With LDA, we obtain for rhombohedral Mg2CdZn2O5 (R3m) (biaxial ε_∥ = +1.5%, (10-10) plane) a hole eff. mass (directional harmonic avg.) of 0.501 mₑ, a strain-induced change in total energy of 3.154 meV atom⁻¹ and a ⟨σ_∥⟩ (tension positive) of 2.754 GPa. Calculations on orthorhombic CGeSi4 (Imm2) (+1.5% uniaxial deformation along [100]) with GFN1-xTB (tight binding) yield a cell volume per atom of 18 Å³ per atom.